{"formula": "monoclinic Sn3O4F4", "sg": "P2/c", "xc": "r2SCAN+rVV10", "V/N [A^3/atom]": 12.9}
{"formula": "rhombohedral LuZn3AuO5", "sg": "R3m", "xc": "r2SCAN", "V/N [A^3/atom]": 13.2}
{"formula": "rhombohedral ScInB", "sg": "R-3m", "xc": "r2SCAN", "V/N [A^3/atom]": 16.5}
{"formula": "monoclinic La2Pt6Ga", "sg": "C2/m", "xc": "r2SCAN", "V/N [A^3/atom]": 19.1}
{"formula": "orthorhombic PtTi5O12", "sg": "F222", "xc": "r2SCAN+U", "V/N [A^3/atom]": 11.6}
{"formula": "triclinic Fe2CrV3O12", "sg": "P-1", "xc": "r2SCAN+U", "V/N [A^3/atom]": 12.8}
{"formula": "trigonal Ca2Fe10O17", "sg": "P321", "xc": "r2SCAN+U", "V/N [A^3/atom]": 11.1}
{"formula": "rhombohedral TlDySe2", "sg": "R-3m", "xc": "r2SCAN+rVV10", "V/N [A^3/atom]": 28.4}
{"formula": "ZrTe2O8", "sg": "C2/c", "xc": "r2SCAN", "V/N [A^3/atom]": 13.1}
{"formula": "orthorhombic Cu9Al", "sg": "Amm2", "xc": "r2SCAN", "V/N [A^3/atom]": 11.7}
{"formula": "triclinic Ag3V2O8", "sg": "P-1", "xc": "r2SCAN+U", "V/N [A^3/atom]": 14.3}
{"formula": "ScZr6Sn2N6", "sg": "R-3m", "xc": "r2SCAN", "V/N [A^3/atom]": 14.3}